First-principles data

With r2SCAN + T-matrix and Boltzmann transport, we obtain for Mn on Ga's site in ZnInGaO4 (R3m) (ordered model, neutral, 4 unpaired electrons, 1e20 defects/cm³) (remark: this method missed its lab check; leaves out scattering by the defect's spin or reorientation; the real, disordered material conducts heat much less well) a mean phonon-defect scattering rate (0.5 THz) of 0.0031 ns⁻¹, a mean phonon-defect scattering rate (1 THz) of 0.043 ns⁻¹, a mean phonon-defect scattering rate (1.5 THz) of 0.23 ns⁻¹, a mean phonon-defect scattering rate (2 THz) of 0.74 ns⁻¹, a mean phonon-defect scattering rate (3 THz) of 13 ns⁻¹ and a mean phonon-defect scattering rate (4 THz) of 8.0 ns⁻¹.